First-principles data

aqueous [Zn(C10H13N2O8)]⁻ (distorted octahedral, singlet, ligand bound by 2 amine N and 4 carboxyl O, protonated at carboxyl O; ligand, in any protonation state: ethylenediaminetetraacetate) was studied in B3LYP-D4/C-PCM with no outer waters, where its r(O–H) for the most positive H equals 0.977 angstrom, its vibrational zero-point energy equals 655.2 kJ mol⁻¹ and its Zn coordination number equals 6.
[NbO(C$_2$H$_3$O$_2$)(OH)$_2$(H$_2$O)$_2$] (solvent: water) (distorted octahedral, singlet, ligand bound by 1 carboxyl O; ligand, in any protonation state: acetate) was studied in B3LYP-D4/C-PCM with no outer waters, where its r(O–H) for the most positive H equals 0.971 angstrom, its vibrational zero-point energy equals 339.2 kJ mol⁻¹ and its Nb coordination number equals 6.